First-principles data

| crystal | symmetry | method | remark | result |
|---|---|---|---|---|
| lanthanum gallium telluride LaGaTe2 | R-3m, rhombohedral | r2SCAN+rVV10 | - | theoretical least direct gap with spin-orbit coupling 1.50 eV |
| CsInO | Cmce | r2SCAN+rVV10 | - | electrons per atom (filled shells, Cs 5p) 5.9; band centre from the Fermi level (filled shells, Cs 5p) -10.01 eV; electrons per atom (filled shells, In 5s) 1.1; band centre from the Fermi level (filled shells, In 5s) -5.31 eV; electrons per atom (filled shells, In 5p) 1.4; band centre from the Fermi level (filled shells, In 5p) -3.33 eV |
| PuPdIn intermetallic | P63/mmc, hexagonal | r2SCAN meta-GGA | - | states at the Fermi level 0.82 per eV per atom |
| AcUZrO6 | P-31c | r2SCAN+U | - | site moments (U) 0.90 μB |
| barium gallium bismuth antimonide Ba2GaBiSb | Pmmn, orthorhombic | r2SCAN+rVV10 | - | elastic constant (C44) 18.4 GPa; elastic constant (C55) 12.4 GPa; elastic constant (C66) 14.0 GPa |
| lanthanum palladium tin arsenide LaPd2SnAs | P4/nmm, tetragonal | HSE06 hybrid DFT | - | theoretical band gap 0.00 eV |
| lanthanum zinc germanide La2Zn3Ge | Pmm2, orthorhombic | r2SCAN meta-GGA | - | states at the Fermi level per eV per atom of its element (La 5d) 1.30; states at the Fermi level per eV per atom of its element (La 4f) 0.081; states at the Fermi level per eV per atom of its element (Zn 3d) 0.013; states at the Fermi level per eV per atom of its element (Ge 4s) 0.012; states at the Fermi level per eV per atom of its element (Ge 4p) 0.16 |
| Li8OsO6 | P-1 | HSE06 hybrid DFT | - | theoretical band gap 1.99 eV |
| K3MnCl5 | I4/mcm | r2SCAN+U+rVV10 shifted to the HSE06 gap | - | onset of direct absorption at 1 per μm 5.74 eV; theoretical onset above band gap 0.08 eV; onset of direct absorption at 10 per μm 6.00 eV; direct absorption at 589 nm 0.00 per μm; efficiency of an ideal solar cell 0.5 μm thick by direct absorption 0.0 % |
| La2Au2Al3 intermetallic | C2/m, monoclinic | r2SCAN meta-GGA | - | reflectance (450 nm) 55 %; reflectance (550 nm) 58 %; reflectance (633 nm) 59 %; reflectance (650 nm) 59 % |
| rubidium lithium dysprosium bromide Rb2LiDyBr6 | Fm-3m, cubic | r2SCAN+rVV10 | - | mean Bader basin volume (Rb) 30.8 Å³; mean Bader basin volume (Li) 3.7 Å³; mean Bader basin volume (Dy) 15.4 Å³; mean Bader basin volume (Br) 39.7 Å³ |
| La6MgSn intermetallic | P4/mmm, tetragonal | r2SCAN meta-GGA | - | energy of formation -0.29 eV/atom |
| SrCu2GeS4 | I-42m, tetragonal | r2SCAN shifted to the HSE06 gap | - | theoretical onset above band gap 0.85 eV; onset of direct absorption at 10 per μm 3.01 eV; direct absorption at 589 nm 0.0052 per μm; efficiency of an ideal solar cell 0.5 μm thick by direct absorption 6.1 % |
| RuSbP | P21/c, monoclinic | r2SCAN meta-GGA | - | mean interband ε2 from 800 to 2500 nm 29 |
| Y3Pt12Al | P4/mmm | r2SCAN meta-GGA | metallic, and in good metals electrons carry most of the heat | bulk over shear modulus 2.69; longitudinal sound speed 4.23 km/s; transverse sound speed 2.11 km/s; mean sound speed 2.37 km/s; Debye temperature 276 K; minimum lattice thermal conductivity 0.72 W/(m K) |
| zinc rhodium fluoride ZnRhF6 | P-31c, trigonal | HSE06 hybrid DFT | - | theoretical least direct gap 2.28 eV |
| Zn3Cr4(PO4)6 | P-1 | r2SCAN+U | - | electrons per atom (filled shells, Zn 3d) 9.9; band centre from the valence band top (filled shells, Zn 3d) -4.71 eV; electrons per atom (filled shells, Cr 3d) 4.0; band centre from the valence band top (filled shells, Cr 3d) -2.51 eV; electrons per atom (filled shells, P 3p) 1.0; band centre from the valence band top (filled shells, P 3p) -6.02 eV |
| holmium iron iodide Ho7FeI12 | R-3, rhombohedral | r2SCAN+rVV10 | - | site moments without 4f moments (Fe) -0.52 μB |
| Ba2SrBN3 | P4/mmm, tetragonal | HSE06 hybrid DFT | - | theoretical band gap 1.81 eV |
| D022 HfAl3 | - | r2SCAN meta-GGA | - | states at the Fermi level per eV per atom of its element (Hf 5d) 0.67; states at the Fermi level per eV per atom of its element (Al 3p) 0.13 |
| Cr4Rh4Ir5 intermetallic | I4/m, tetragonal | r2SCAN meta-GGA | - | energy of formation -0.19 eV/atom |
| lithium strontium palladium phosphide LiSrPdP2 | I-4m2, tetragonal | r2SCAN meta-GGA | - | interband ε2 (0.5 eV) 6.1; interband ε2 (0.75 eV) 7.6; interband ε2 (1 eV) 5.6; interband ε2 (1.25 eV) 4.7; interband ε2 (1.5 eV) 5.2; interband ε2 (2 eV) 8.4 |
| CsK3O2 | Pn-3m | r2SCAN+rVV10 | - | distance to the next valence band 0.00 eV |
| Mo3S7Cl4 | P21/c | r2SCAN+rVV10 | - | mean electron mass 1.70 m_e |
| BaPd2Ge2 | I4/mmm | r2SCAN meta-GGA | - | resistivity times mean free path along worst axis 26.0 ×10⁻¹⁶ Ω m² |
| C20H11N3 | P-1, triclinic | r2SCAN+rVV10 | - | electron mass (at 11° from [011]) 1.0 m_e; electron mass (at 4° from a) 4.2 m_e |
| strontium yttrium bismuth phosphide Sr2Y2Bi2P | I4/mmm, tetragonal | r2SCAN+rVV10 | - | theoretical band gap 0.00 eV |
| CaLaRhPt intermetallic | Amm2, orthorhombic | r2SCAN meta-GGA | - | nearest neighbours (Rh–Pt) 2.78 Å; nearest neighbours (Ca–Pt) 2.97 Å; nearest neighbours (La–Rh) 2.97 Å |
| Zn3Al2 intermetallic | R-3m, rhombohedral | r2SCAN meta-GGA | - | width of hyperbolic range 0.00 eV; mean interband ε2 from 800 to 2500 nm 68 |
| sodium indium molybdenum oxide NaInMo2O8 | P-1, triclinic | r2SCAN meta-GGA | - | energy of formation -2.11 eV/atom |
| Cs2Na2P2S6 | C2/m, monoclinic | r2SCAN with spin–orbit coupling | - | valence spin splitting 0.00 meV; valence spin splitting coefficient α 0.00 eV Å; conduction spin splitting 0.00 meV; conduction spin splitting coefficient α 0.00 eV Å |
| Pd3As2S8 | P-3m1, trigonal | r2SCAN+rVV10 | - | volume 23.6 Å³/atom |